YNiAu (001) surface in P2_1/c, 10.3 Å film
functional: PBEsol
electronic DOS in a window of about ±0.2 eV centered on the Fermi energy: 0.677 states/eV per atom

SrIrIn2, (001) film, about 8 Å thick
functional: rMS-RPBEl
remark: doubtful
electronic DOS in a window of about ±0.2 eV centered on the Fermi energy: 0.567 states/eV per atom

BaZn3Ga in I4mm, (100) surface, 4.5 Å film
functional: PBEsol
electronic DOS in a window of about ±0.2 eV centered on the Fermi energy: 0.733 states/eV per atom

Ca2MgAu in P4/mmm
functional: r2SCAN
remark: doubtful
electronic DOS in a window of about ±0.2 eV centered on the Fermi energy: 0.666 states/eV per atom

Fe2Pd8Al (100) surface in C2/m, 6.6 Å film
functional: HSE06
electronic DOS in a window of about ±0.2 eV centered on the Fermi energy: 0.383 states/eV per atom
spin polarization near the Fermi level: -29.54 %
maximum local spin moment: 3.645 μ_B

Nb5WMn4 in P4/mmm
functional: optB88-vdW
electronic DOS in a window of about ±0.2 eV centered on the Fermi energy: 0.605 states/eV per atom

Ti2Cr2CN3 in R-3m, (11-20) surface, 7.4 Å film
functional: PBEsol
remark: doubtful
electronic DOS in a window of about ±0.2 eV centered on the Fermi energy: 0.557 states/eV per atom
spin polarization near the Fermi level: 9.16 %
maximum local spin moment: 1.293 μ_B

Ba2Au6ZnGa in R-3m
functional: r2SCAN
electronic DOS in a window of about ±0.2 eV centered on the Fermi energy: 0.415 states/eV per atom

LaIr2GaGe in P4/nmm, (100) surface, 10.5 Å film
functional: HISS
electronic DOS in a window of about ±0.2 eV centered on the Fermi energy: 0.414 states/eV per atom

Pt4CuGa in C2/m
functional: optPBE-vdW
electronic DOS in a window of about ±0.2 eV centered on the Fermi energy: 0.480 states/eV per atom

In3Se (10-10) surface in R-3m, 6.8 Å film
functional: r²SCAN+D3(BJ)
electronic DOS in a window of about ±0.2 eV centered on the Fermi energy: 0.304 states/eV per atom

Sc3GeN (100) surface in P4/mbm, 9.1 Å film
functional: r²SCAN+SOC
electronic DOS in a window of about ±0.2 eV centered on the Fermi energy: 0.886 states/eV per atom

Ru2PtAl3, (101) slab, about 11 Å thick ({310} on the underlying cubic axes)
functional: PBEsol
electronic DOS in a window of about ±0.2 eV centered on the Fermi energy: 0.517 states/eV per atom

FeNi2 in Cmcm, (001) surface, 8.7 Å film
functional: HISS
remark: doubtful: the cells may be in different spin or electronic states, so their differences needn't come from the stated change
electronic DOS in a window of about ±0.2 eV centered on the Fermi energy: 0.205 states/eV per atom
spin polarization near the Fermi level: 24.72 %
maximum local spin moment: 3.466 μ_B

BaPt2GeBi in P21/m, (100) surface, 9.5 Å film
functional: r2SCAN
electronic DOS in a window of about ±0.2 eV centered on the Fermi energy: 0.496 states/eV per atom

NbRh (100) surface in Pmma, 13.6 Å film
functional: SG4
electronic DOS in a window of about ±0.2 eV centered on the Fermi energy: 0.729 states/eV per atom

YZnSn2, (100) slab, about 9 Å thick, with Si for the outermost Sn
functional: HSE06
electronic DOS in a window of about ±0.2 eV centered on the Fermi energy: 0.315 states/eV per atom

AuAg5Zn6 (010) surface in Cmmm, 13.1 Å film
functional: r2SCAN
electronic DOS in a window of about ±0.2 eV centered on the Fermi energy: 0.290 states/eV per atom

TaMoS2Se2 in P2/m, two-dimensional (2D) nanosheet, 1 layer
functional: EV93
electronic DOS in a window of about ±0.2 eV centered on the Fermi energy: 0.499 states/eV per atom

NbW3Mo2 (110) surface in Imma, 4.0 Å film
functional: r²SCAN+SOC
electronic DOS in a window of about ±0.2 eV centered on the Fermi energy: 0.924 states/eV per atom

CrGeO4 (100) surface in I4_1md, 9.3 Å film
functional: LDA
electronic DOS in a window of about ±0.2 eV centered on the Fermi energy: 0.399 states/eV per atom
spin polarization near the Fermi level: 99.94 %
maximum local spin moment: 2.447 μ_B

Ti2Ni3Cu in P-3m1
functional: LDA
electronic DOS in a window of about ±0.2 eV centered on the Fermi energy: 0.854 states/eV per atom

ZrInAl2 in I-4m2
functional: OFR2
electronic DOS in a window of about ±0.2 eV centered on the Fermi energy: 0.327 states/eV per atom
mean Fermi velocity ⟨vF⟩: 6.381 10⁵ m/s

HfZrMoIr (110) surface in F-43m, 6.9 Å film
functional: HSEsol+SOC
electronic DOS in a window of about ±0.2 eV centered on the Fermi energy: 0.808 states/eV per atom

CaRhBi in Pnma, (110) surface, 7.9 Å film
functional: r2SCAN
electronic DOS in a window of about ±0.2 eV centered on the Fermi energy: 0.745 states/eV per atom

PdCu (11-20) surface in R-3m, 9.4 Å film
functional: HSE06
remark: doubtful
electronic DOS in a window of about ±0.2 eV centered on the Fermi energy: 0.217 states/eV per atom

CaLa5Au6 in Immm, (100) surface, 7.9 Å film
functional: HSE06
electronic DOS in a window of about ±0.2 eV centered on the Fermi energy: 0.642 states/eV per atom

Ba3LaO4 (100) surface in I4/mmm, 10.7 Å film
functional: PBEsol
electronic DOS in a window of about ±0.2 eV centered on the Fermi energy: 0.394 states/eV per atom

Ti2Rh3Cu, (10-10) film, about 7 Å thick ({211} on the underlying cubic axes)
functional: PBEsol
electronic DOS in a window of about ±0.2 eV centered on the Fermi energy: 0.786 states/eV per atom

YFe4Sn6, (001) slab, about 9 Å thick (on the ordered crystal's own axes)
functional: PBEsol
electronic DOS in a window of about ±0.2 eV centered on the Fermi energy: 0.761 states/eV per atom
spin polarization near the Fermi level: -29.30 %
maximum local spin moment: 1.858 μ_B

Ti4CrAlC2 (11-20) surface in P-6m2, 6.0 Å film
functional: PBEsol
remark: doubtful
electronic DOS in a window of about ±0.2 eV centered on the Fermi energy: 0.783 states/eV per atom
spin polarization near the Fermi level: 10.20 %
maximum local spin moment: 1.371 μ_B

CuIn3 (010) surface in P2_1/m, 15.8 Å film
functional: r2SCAN
electronic DOS in a window of about ±0.2 eV centered on the Fermi energy: 0.371 states/eV per atom